Relaxed structures from a DFT study of the reaction SiF4(g) → SiF3* + F* (dissociative adsorption; SiF3 goes to the Ge rest atom and F to the Ge adatom) at an adatom and the nearest rest atom (bare Ge and bare Ge) on clean Ge(111)-2×2 with adatoms

They can include metastable forms and reference structures, such as a clean host or a free molecule. Learned potentials proposed many of the starting structures, and made any amorphous part.

A slab (F4Ge99H12Si), relaxed in r2SCAN+rVV10 with the first 36 atoms held:
116
Lattice="13.8573 0 0 6.9286 12.0007 0 0 0 30" pbc="T T F"
H 0 0 6
H 6.929 0 6
H 3.464 2 6
H 10.393 2 6
H 6.929 4 6
H 13.857 4 6
H 3.464 6 6
H 10.393 6 6
H 6.929 8.001 6
H 13.857 8.001 6
H 10.393 10.001 6
H 17.322 10.001 6
Ge 0 0 7.54
Ge 6.929 0 7.54
Ge 3.464 2 7.54
Ge 10.393 2 7.54
Ge 6.929 4 7.54
Ge 13.857 4 7.54
Ge 3.464 6 7.54
Ge 10.393 6 7.54
Ge 6.929 8.001 7.54
Ge 13.857 8.001 7.54
Ge 10.393 10.001 7.54
Ge 17.322 10.001 7.54
Ge 2.309 0 8.357
Ge 9.238 0 8.357
Ge 5.774 2 8.357
Ge 12.703 2 8.357
Ge 2.309 4 8.357
Ge 9.238 4 8.357
Ge 5.774 6 8.357
Ge 12.703 6 8.357
Ge 9.238 8.001 8.357
Ge 16.167 8.001 8.357
Ge 5.774 10.001 8.357
Ge 12.703 10.001 8.357
Ge 2.304 0.008 10.807
Ge 5.774 2 10.76
Ge 12.71 2.001 10.807
Ge 2.304 3.993 10.807
Ge 9.234 4.009 10.807
Ge 5.783 6.001 10.807
Ge 12.702 6 10.761
Ge 9.234 7.994 10.807
Ge 16.163 8.008 10.807
Ge 5.774 10.001 10.76
Ge 12.711 10.001 10.807
Ge 16.163 11.993 10.807
Ge 4.63 0.019 11.595
Ge 8.062 2 11.594
Ge 4.631 3.98 11.594
Ge 11.559 4.02 11.597
Ge 14.989 6 11.597
Ge 4.631 8.02 11.597
Ge 11.56 7.98 11.597
Ge 8.061 10 11.597
Ge 18.488 11.98 11.597
Ge 1.153 2 11.667
Ge 8.084 6.001 11.667
Ge 15.013 9.999 11.667
Ge 4.659 0.073 14.045
Ge 7.998 2.002 14.045
Ge 4.661 3.927 14.044
Ge 11.588 4.074 14.049
Ge 14.926 6.001 14.049
Ge 11.59 7.926 14.048
Ge 18.517 8.074 14.048
Ge 7.997 10.002 14.048
Ge 18.519 11.926 14.048
Ge 15.008 2.002 14.141
Ge 8.084 6.005 14.141
Ge 15.013 10 14.141
Ge 10.392 1.997 14.478
Ge 3.465 5.998 14.479
Ge 10.392 9.998 14.478
Ge 0.004 0.008 15.003
Ge 3.454 2 14.993
Ge 6.934 4.01 14.993
Ge 13.86 3.994 15.004
Ge 10.385 6 15.004
Ge 6.932 7.995 15.003
Ge 13.862 8.008 15.003
Ge 17.313 10 15.003
Ge 13.861 11.992 14.992
Ge 10.391 2.021 16.869
Ge 17.312 6.022 16.87
Ge 10.387 10.018 16.869
Ge 6.849 0.142 17.491
Ge 3.62 2.011 17.491
Ge 6.844 3.872 17.49
Ge 13.771 4.152 17.507
Ge 10.559 6.012 17.507
Ge 13.768 7.862 17.506
Ge 6.844 8.152 17.506
Ge 17.488 10.011 17.506
Ge 20.695 11.863 17.505
Ge 9.291 0.101 18.026
Ge 12.593 2.007 18.032
Ge 9.286 3.921 18.033
Ge 16.219 4.101 18.028
Ge 5.665 6.007 18.028
Ge 16.215 7.92 18.036
Ge 9.291 8.102 18.029
Ge 12.594 10.007 18.028
Ge 9.286 11.921 18.032
Ge 5.773 2.004 18.706
Ge 12.701 6.005 18.763
Ge 19.63 10.005 18.762
Ge 10.379 2.005 19.464
Ge 3.469 5.996 19.464
Ge 10.395 10.014 19.464
F 7.272 2.163 21.817
F 5.034 3.435 21.761
F 5.048 0.864 21.89
Si 5.786 2.177 22.301
F 5.792 2.256 23.863

A slab (F4Ge99H12Si), relaxed in r2SCAN+rVV10 with the first 36 atoms held:
116
Lattice="13.8573 0 0 6.9286 12.0007 0 0 0 30" pbc="T T F"
H 0 0 6
H 6.929 0 6
H 3.464 2 6
H 10.393 2 6
H 6.929 4 6
H 13.857 4 6
H 3.464 6 6
H 10.393 6 6
H 6.929 8.001 6
H 13.857 8.001 6
H 10.393 10.001 6
H 17.322 10.001 6
Ge 0 0 7.54
Ge 6.929 0 7.54
Ge 3.464 2 7.54
Ge 10.393 2 7.54
Ge 6.929 4 7.54
Ge 13.857 4 7.54
Ge 3.464 6 7.54
Ge 10.393 6 7.54
Ge 6.929 8.001 7.54
Ge 13.857 8.001 7.54
Ge 10.393 10.001 7.54
Ge 17.322 10.001 7.54
Ge 2.309 0 8.357
Ge 9.238 0 8.357
Ge 5.774 2 8.357
Ge 12.703 2 8.357
Ge 2.309 4 8.357
Ge 9.238 4 8.357
Ge 5.774 6 8.357
Ge 12.703 6 8.357
Ge 9.238 8.001 8.357
Ge 16.167 8.001 8.357
Ge 5.774 10.001 8.357
Ge 12.703 10.001 8.357
Ge 2.304 0.008 10.807
Ge 5.774 2 10.76
Ge 12.711 2 10.808
Ge 2.305 3.993 10.808
Ge 9.234 4.009 10.807
Ge 5.783 6.001 10.808
Ge 12.703 6 10.76
Ge 9.234 7.993 10.808
Ge 16.163 8.008 10.807
Ge 5.773 10 10.76
Ge 12.711 10 10.807
Ge 16.162 11.993 10.808
Ge 4.63 0.019 11.594
Ge 8.061 2 11.594
Ge 4.631 3.98 11.596
Ge 11.56 4.019 11.596
Ge 14.99 5.999 11.597
Ge 4.631 8.019 11.597
Ge 11.56 7.979 11.596
Ge 8.061 10 11.596
Ge 18.488 11.98 11.596
Ge 1.155 1.999 11.669
Ge 8.084 6 11.67
Ge 15.013 9.999 11.668
Ge 4.66 0.074 14.044
Ge 7.999 2.002 14.044
Ge 4.662 3.926 14.047
Ge 11.589 4.075 14.047
Ge 14.927 6.001 14.048
Ge 11.59 7.925 14.047
Ge 4.661 8.074 14.048
Ge 7.997 10.001 14.047
Ge 18.519 11.926 14.047
Ge 15.011 2.001 14.144
Ge 8.083 6.002 14.146
Ge 15.012 10 14.142
Ge 10.394 1.998 14.475
Ge 3.465 5.998 14.477
Ge 10.394 9.998 14.473
Ge 0.004 0.006 15.003
Ge 3.456 1.999 15
Ge 6.933 4.007 15.002
Ge 13.861 3.994 15.002
Ge 10.385 6 15.004
Ge 6.933 7.994 15.004
Ge 13.861 8.007 15.002
Ge 17.313 10 15.003
Ge 13.861 11.994 14.992
Ge 10.389 2.02 16.866
Ge 17.314 6.017 16.868
Ge 10.381 10.014 16.864
Ge 6.846 0.145 17.489
Ge 3.625 2.007 17.501
Ge 6.842 3.862 17.505
Ge 13.771 4.15 17.505
Ge 10.559 6.01 17.507
Ge 13.767 7.861 17.504
Ge 6.843 8.151 17.507
Ge 17.487 10.01 17.505
Ge 20.695 11.861 17.505
Ge 9.289 0.1 18.017
Ge 12.594 2.005 18.027
Ge 9.287 3.918 18.036
Ge 16.218 4.099 18.027
Ge 5.665 6.005 18.028
Ge 16.214 7.919 18.033
Ge 9.29 8.1 18.029
Ge 12.592 10.006 18.017
Ge 9.285 11.917 18.032
Ge 5.772 1.997 18.738
Ge 12.702 6.003 18.762
Ge 19.628 10.004 18.762
Ge 10.386 2.002 19.46
Ge 17.319 6.005 19.461
Ge 10.398 10.011 19.458
F 14.287 11.254 20.837
F 7.615 1.589 21.844
Si 6.92 0.201 22
F 5.368 0.352 22.01
F 14.3 11.568 23.354
